First-principles data

hybrid DFT (HSE06) gives V_Si near the SiO2/Si0.75Ge0.25(110) interface (Si0.75Ge0.25 pseudomorphic to Si) (6.5 Å into Si0.75Ge0.25 from interface 2, local environment 2 Ge + 2 Si) (remark: one site in one model; a nearby site is lower; a lower state of another sort isn't counted; this method missed its lab check) a Hubbard U of the defect level, U_eff, with q = -1 as the middle charge state of 0.34 eV.

r2SCAN+rVV10 predicts that polar orthorhombic (Pca21) HfO2 with Sc on 6.25% of the cation sites and compensating vacancies on 1.56% of the O sites (clamped to the polar phase's (001) plane at +1% biaxial strain, in its own lowest orientation, one quasi-random Hf30Sc2O63 cell) has a crystal volume per cation-sublattice site of 33.40 Å^3 and a σin-plane, mean (+ tensile, − compressive) of 2.5 GPa.

ωB97M-V/SMD//B3LYP-D4 predicts that the aqueous cleavage of the Si-N bond of SiF3-N(SiH3)2 (a cluster model of silicon nitride) by water (1 further explicit water, in pure water, associative path) (remark: this method missed its lab check; ωB97M-V's Si-N barriers are far below those from measured etch rates) has a Gibbs energy of activation at 25 °C taken as the largest increase from the reactants or any preceding minimum of 62.0 kJ mol⁻¹ and a log10 of the reaction rate per bond in 1/s from the Eyring equation for pure water at 25 °C of 1.9.

rev-vdW-DF2//r2SCAN+rVV10 gives the reaction SiMe3(NMe2) → SiMe3* + NMe2* (dissociative adsorption) on bare α-quartz SiO2(0001), closed by siloxane bridges (1.44 nm² simulation cell) (remark: r2SCAN+rVV10 missed its lab check on barriers; another bond may react more easily; may be largely strain) a reverse reaction barrier of 0.06 eV.

LAK on r2SCAN geometries predicts that a Zn atom (bonded to 3 O; to 4 O without the defect; 2.18 Å from the defect) at an O vacancy holding one H (charge -1; as H on metal; the missing O was bonded to 1 In, 1 Ga and 2 Zn; nearest metals In at 1.7 Å, Zn at 2.1 Å, Zn at 2.2 Å, Ga at 2.6 Å and Ga at 3.5 Å) in a-In–Ga–Zn–O with cation ratio In:Ga:Zn = 1:1:2 (remark: such values missed their lab check; a learned potential made the glass; metals trap two of the electrons, and in HSE06 such forms are almost never as stable as charge +1; the sign means little, as η is near 1) has a ⁶⁷Zn quadrupolar coupling constant C_Q of 17.2 MHz.

DFT (r2SCAN) gives cleavage through a sheet of interstitial O in the (001) plane of MoSi2 (I4/mmm, #139) (C11b, O areal density 2.44 atoms/nm², i.e. 1 per 4 primitive cells of the cleavage plane, no net charge, cleavage between layers separated by 1.33 Å, symmetric Si termination) an unrelaxed separation energy at an opening displacement of 2.2 Å of 3.864 J/m² and a rigid separation energy in the large-separation limit of 4.162 J/m².

BEEF-vdW on rev-vdW-DF2 geometries gives an ordered monolayer of the thiol C8H18S (R-SH → RS* + H*, R = octyl, H* on a surface anion) on pristine m-ZrO2(001) (remark: this kind of calculation missed its lab check; at one density or more, includes a rearrangement of the surface) a surface coverage giving the lowest energy per molecule, out of 2.48 and 3.73 of 2.48 molecules/nm².

RPBE//r2SCAN+rVV10 predicts that the etch reaction FeCl2(s) + 2 CO(g) → FeCl2(CO)2(g) of FeCl2 in its bulk form (C2/m) (remark: only r2SCAN+rVV10 has a lab check's verdict) has a ΔE_rxn per atom removed (overall reaction) of -0.66 eV.

hybrid DFT (HSE06) predicts that a near-interface H interstitial at Al2SiO5 on GaN(0001) (Ga-face (0001) GaN/amorphous Al2SiO5 interface 1, 1.8 Å on the a-Al2SiO5 side, bonded to 1 O in charge state +1, to 1 Si in charge state -1) (remark: one site in one model; its depth differs with its charge) has a net magnetic moment (spin only) in charge state +1 of 0.00 μ_B, a H–O bond length, the shortest bond of the H atom, in charge state +1 of 1.038 Å and a q_IAO(H), charge state +1 of 0.37 e.

hybrid DFT (HSE06) gives a defect pair of antisite silicon on the nitrogen sublattice and boron on the silicon site in β-Si3N4 (N site with 3 Si ligands, mean bond length 1.73 Å, net spin moment 0 μB when the charge is 0 and 1 μB when it is -1) (remark: the same atoms are lower as another defect; one charge is never the lowest (negative U)) a ΔQ in the one-dimensional configuration coordinate diagram (0/-1) of 3.05 amu^½ Å and a largest single-atom relaxation between charge states 0 and -1 of 0.45 Å.

r2SCAN+rVV10 gives HfO2:Gd (Pca2₁, 6.25% cation-site substitution, 1.56% of O sites vacant for charge balance) ((111) layer under equibiaxial strain of -2%, one Hf30Gd2O63 special quasi-random cell, domain-wall-free switching with interchange of spacer and polar sublayers) (remark: not checked against measurements) a transition-state energy for polarization switching, relative to the initial polar state of 61.2 meV per formula unit, an energy of the polarization-reversed state with respect to the starting state, for a fixed dopant arrangement of 19.3 meV per formula unit, a ferroelectric polarization Ps along c, half of the total reversal 2P_s of 53.3 μC cm⁻² and an out-of-plane component of the spontaneous polarization (Ps) of 31.7 μC cm⁻².

r2SCAN + T-matrix and Boltzmann transport predicts that oxygen on the antimony site in AlSb (defect charge +1, O in a relaxed off-site position, scattering by free carriers excluded, 1e20 defects per cm³) (remark: this method missed its lab check on dopants that give free carriers) has a mean phonon-defect scattering rate at 0.5 THz (mass perturbation only) of 0.048 ns⁻¹, a mean phonon-defect scattering rate at 1 THz (mass perturbation only) of 0.76 ns⁻¹, a mean phonon-defect scattering rate at 1.5 THz (mass perturbation only) of 4.5 ns⁻¹, a mean phonon-defect scattering rate at 2 THz (mass perturbation only) of 17 ns⁻¹ and a mean phonon-defect scattering rate at 3 THz (mass perturbation only) of 78 ns⁻¹.

r2SCAN on r2SCAN+rVV10 geometries predicts that an F atom (in a molecule with no bond to the surface; bonded to H; accepting 2 H bonds from O, donating an H bond to O) of intact adsorbed HF on hydroxylated α-Al2O3(0001), with 15.3 bridging OH per nm² (coverage 0.73 per nm²) has a Bader atomic charge q(F) in the electronic ground state of -0.82 e, a q_Bader(F) with the core hole (hole charge included) of 0.01 e and an extra electrons in the adsorbate's Bader volumes with the core hole relative to the ground state (overestimate of charge transfer) of 0.17.

RPBE on r2SCAN geometries gives osmium on the ruthenium site in RuSi (Pm-3m, #221) (remark: not checked against measurements) an Os impurity formation energy, referenced to bulk Os and bulk Ru of 0.60 eV.

RPBE-D3//r2SCAN+rVV10 predicts that WF6 adsorbed at the bare (110) facet of GaSb (adsorbed without dissociation, 0.63/nm²) (remark: the same calculation in r2SCAN+rVV10 missed its lab check; the gap nearly closes, so it's sensitive to the cell and method) has an adsorbate binding energy Eb (more negative = stronger binding) of -0.43 eV.

DFT (r2SCAN) gives Co at the Rh(111)/TaN(0001) coincidence interface with N-terminated WC-type TaN (substitutional at the Rh site under greatest compression, 1.00 nm² per solute, 16:13 supercell matching, rotation 13.9°, in-plane strain in TaN of 1.5% and 1.5%) (remark: not checked against measurements; an idealized interface, with no sites tried inside the TaN) an energy change on moving the solute from a substitutional site in bulk Rh to the segregation site of -0.12 eV.

r2SCAN+rVV10 predicts that AlN(0001) with a 3/4 ratio of F to top-layer Al, after replacement of 1.0 N per nm² with 3 F per N (in-plane supercell area: 1.00 nm2) (remark: a rebuilt layer, which a real surface needn't reach; from a provisional projection; the polar slab has an unscreened field) has a ⟨ICOHP⟩ of F–Al bonds, added F bound to 1 Al of -7.50 eV and a mean ICOBI per F–Al bond, added F with 1 Al neighbours of 0.60.

binary-encounter-Bethe (BEB) theory on Hartree-Fock orbitals with an ωB97M-V threshold gives gaseous RhH2F (name: fluorodihydridorhodium) (remark: not checked against measurements; a species has a lower, rearranged form) a total EI cross section (12 eV) of 0.130 Å².

DFT (r2SCAN) predicts that cadmium on the nitrogen site in Ta4N5 (I4/m, #87) (lowest-energy inequivalent site) has a Bader charge on Cd of 0.50 e, a local magnetic moment on Cd of 0 μ_B, an Ω_rel of 7.9 Å^3, a closest Cd-N contact of 2.31 Å and a closest Cd-Ta contact of 2.79 Å.

HSE06 ΔSCF on r2SCAN+rVV10 geometries gives a C atom (bonded to H and 2 O) of intact adsorbed HCOOH on clean (111)-oriented Cu2O surface (areal coverage of 0.81 per square nanometer) (remark: not checked against measurements; another termination may be more stable; the surface is metastable, as it has a lower form; partly dissociated, with a bond stretched by over 18%; includes a rearrangement of the slab; less sure, as electrons probably drifted into a level that the hole pulls down) a C 1s XPS chemical shift with respect to C bound to H and 2 O in gas-phase HCOOH of -2.22 eV.

harmonic transition-state theory on rev-vdW-DF2 predicts that the reaction Ni(dmap)2* → Ni(dmap)* + dmap* on Ni/Si-terminated NiSi(111) precovered with 3.9 I per nm² (1.54 nm² cell, dmap: 1-dimethylamino-2-propoxide) (remark: this method missed its lab check on clean surfaces' barriers; may be too fast, as any rise to the separated fragments isn't counted) has a log10(k1/s⁻¹), forward step, T = 200 °C of 8.2, a log10(k1/s⁻¹), forward step, T = 300 °C of 9.0 and a log10(k1/s⁻¹), forward step, T = 400 °C of 9.6.

harmonic transition-state theory on r2SCAN+rVV10//rev-vdW-DF2 predicts that the loss of one O atom from adsorbed MoOF4 to the Mo(110) surface, leaving MoF4* and O*, at a CH3 precoverage of 7.1 per nm² (periodic surface cell of 1.12 square nanometres) (remark: the same calculation in rev-vdW-DF2 missed its lab check on clean surfaces' barriers; the layer rearranges into a higher form than its reference, and a lower one may exist; any barrier to entering the layer is left out; may be too fast, as any rise to the separated fragments isn't counted) has a log10 of the unblocked reaction probability per gas-surface encounter at 300 °C (no blocking by the layer) of 0.0.

hybrid DFT (HSE06) predicts that Zr on La's site next to a vacancy of O in hexagonal La2O3 (P-3m1) (charge +2, spin 1/2, on the O site with 4 La at a mean 2.39 Å, about C3v symmetry, nucleus: Zr with 6 O at 2.14 to 2.18 Å, part of the defect, 4.04 Å from the atom with the most spin) (remark: hardly checked against measurements for such a metal; the isotropic part is numerically unsure by about 3 MHz; the isotropic part lacks core polarization) has a smallest-magnitude principal value of the ⁹¹Zr hyperfine tensor of 1.63 MHz, an A(⁹¹Zr) principal value (middle in magnitude) of 6.19 MHz and a largest-magnitude principal value of the ⁹¹Zr hyperfine tensor of 6.19 MHz.

DFT (r2SCAN) gives Ag_i diffusion in V2AlC (P63/mmc, #194) a transition-state silver magnetic moment of 0 μ_B, a V_rel (saddle point) of 19.5 Å^3, a d_min(Ag-Al) at the TS of 2.24 Å and a d_min(Ag-V) at the TS of 2.53 Å.